Simulation summary

* ordered BaSe0.25Te0.75 (Pmmm), antimony substitutional on tellurium (Sb_Te) (site 2 of 2), 1 of 12 replaced: r²SCAN energy of substitution 2.7 eV
* BiO2 (Pnna), arsenic substitutional on bismuth (As_Bi) (site 1 of 2), 1 of 16 replaced: WC (remark: doubtful: it includes the strain energy of another functional's geometry) energy of substitution 0.7 eV
* AgCuAl2Te4 (I-42m): WC conduction-band effective mass 0.09 mₑ
* Cd2OS (P3m1), N substituting for O, 11.1% N: PBEsol (remark: doubtful) net spin magnetisation per cell 0.166 μ_B, maximum local spin moment 0.023 μ_B
* ordered PbSe0.5Te0.5(100) slab (I41/amd), 15.7 Å thick film: HISS+SOC IP 4.8 eV
* Cu3Al (P63/mmc), (10-10) surface, 8.9 Å film: vdW-DF-C09 DOS near EF (about ±0.2 eV) 0.299 states/eV per atom
* Sn2Pt3S2Se8 (P3m1), bromine substitutional on sulfur (Br_S) (next to 3 Pt), 1 of 6 replaced: HSE12 (remark: doubtful: a missing or small moment may come from starting with too little spin, or none) DOS near EF (about ±0.4 eV) 0.148 states/eV per atom
* Sr2CuO3 (Immm), lead substitutional on strontium (Pb_Sr), 1 of 10 replaced: mTASK DOS near EF (about ±0.4 eV) 0.114 states/eV per atom
* ordered Mg0.4Cd0.6S0.8Te0.2(11-20) slab (R3m), 4.2 Å thick film: PBEsol IP 6.0 eV
* In5AsSb4 (R-3m), (11-20) surface, 6.3 Å film: rev-vdW-DF2 E_vac − EF 4.1 eV
* Nb2O5 (P-1), aluminum substitutional on niobium (Al_Nb), 1 of 8 replaced: r2SCAN+D3(BJ) net spin magnetisation per cell 2 μ_B, maximum local spin moment 1.105 μ_B
* NbMo2Rh (Ama2): HISS computed band gap Eg 0.0 eV
* Mn2NiO8 (P-3), 2D slab, 2 layers thick: LDA+U maximum local spin moment 1.658 μ_B
* Cu2CdSnSTe3 (Cm), I substituting for Te (site 2 of 2), 1 in 12: BEEF-vdW computed width of the largest electronic gap close to EF 0.446 eV, computed HOMO-LUMO gap 0.000 eV
* CrNi7 (P4/mmm), Mo substituting for Cr, 1 in 4: MACE-MPA-0 (machine-learned potential) energy of substitution -0.2 eV
* ordered Sn0.5Si2Ge1.5C (Cm), bismuth substitutional on silicon (Bi_Si) (next to 2 C), 1 of 12 replaced: PBEsol energy of substitution 1.3 eV
* YMnNi4 (F-43m), calcium substitutional on yttrium (Ca_Y), 1 of 4 replaced: r²SCAN DOS near EF (about ±0.4 eV) 0.728 states/eV per atom, spin polarization ratio near the Fermi energy -53.93 %, net spin magnetisation per cell 23.42 μ_B, maximum local spin moment 4.233 μ_B
* SnSi5C3Ge3 (Pmm2), neutral carbon vacancy defect (Vac_C) (site 3 of 3), 48-atom simulation cell: GFN1-xTB (tight binding) DOS near EF (about ±0.4 eV) 0.191 states/eV per atom
* Y2SnN(11-20) slab (P63/mmc), 8.7 Å thick film: HSE06 E_vac − EF 3.0 eV
* Sn5SiGe6 (P1), Pb substituting for Sn (next to 3 Ge and 1 Sn), 1 in 10: rev-vdW-DF2 (remark: doubtful: it includes the strain energy of another functional's geometry) energy of substitution 0.5 eV
* Ba5Nb4O15 (P-3m1), Ga substituting for Nb (3-fold site), 1 in 4: r2SCAN+rVV10 net spin magnetisation per cell 2 μ_B, maximum local spin moment 0.555 μ_B
* 2H-CuAlO2, manganese substitutional on aluminum (Mn_Al), 1 of 8 replaced: PBEsol+DMFT largest screened d-shell local moment in the paramagnetic phase 3.888 μ_B, maximum short-time (τ = 0) d-shell moment 3.962 μ_B
* Ca3IrAl3Si2(10-10) slab (P-62m), 11.8 Å thick film: HSE06 E_vac − EF 2.9 eV
* La3CoBi (I4/mcm): r²SCAN DOS near EF (about ±0.4 eV) 0.652 states/eV per atom
* PtNi3Cu2Al4(11-20) slab (P3m1), 4.0 Å thick film: LDA DOS near EF (about ±0.2 eV) 0.575 states/eV per atom
* CaMg4Sn3 (P4/mmm): r²SCAN DOS near EF (about ±0.4 eV) 0.188 states/eV per atom
* MgGaAlSe2Te2 (P1), Sb substituting for Se (site 1 of 2), 1 in 10: DD-r2SCANH computed width of the largest electronic gap close to EF 1.766 eV, computed HOMO-LUMO gap 1.766 eV, net spin magnetisation per cell 1 μ_B, maximum local spin moment 0.359 μ_B
* Ti3Au4Al(100) slab (I4/mmm), 4.4 Å thick film: PBEsol computed band gap Eg 0.0 eV
* Mn2Rh6B(111) slab (Fm-3m), 8.9 Å thick film: HSE06 (remark: doubtful: it includes the strain energy of another functional's geometry) surface energy 1.9 J/m^2
* Ti6Al2O (Fm-3m), molybdenum substitutional on titanium (Mo_Ti), 1 of 24 replaced: PET-MAD-S 1.6 (machine-learned potential) energy of substitution 0.5 eV
* Ta2Ni3 (P4/nmm), hafnium substitutional on tantalum (Hf_Ta) (10-fold site), 1 of 16 replaced: BEEF-vdW (remark: doubtful: it includes the strain energy of another functional's geometry) energy of substitution -0.5 eV
* Rb2MnF5 (P4/mmm), neutral manganese vacancy defect (Vac_Mn), 32-atom simulation cell: PBEsol+DMFT largest screened d-shell local moment in the paramagnetic phase 3.923 μ_B, maximum short-time (τ = 0) d-shell moment 3.995 μ_B